Calculated properties

Crystal & System & Theory & Remark & Preferred charge state for a Fermi level at the valence band top of amorphous In3GaZn2O8 [e] & q at EF = E_CBM of amorphous In3GaZn2O8 [e] \\
\hline
N on O's site with added H near the interface of amorphous HfO2 on amorphous In3GaZn2O8 & 2.6 Å into the amorphous In3GaZn2O8 from interface 1 & TASK & one site in one model; shallow levels aren't counted; the passivant doesn't stay bonded at the defect; a nearby site is lower; a lower state of another sort isn't counted; includes a wider rearrangement of the stack; a more oxidized form may be more stable & 6 & 0.00 \\
O_i near the a-Al2O3/a-In3GaZn2O8 interface & 3.6 Å into the amorphous Al2O3 from interface 1, bonded to 1 Al + 1 In + 1 O at charge +1, bonded to 3 Al at charge -2 & HSE06 & one site in one model; shallow levels aren't counted; its depth differs with its charge & 1 & -2 \\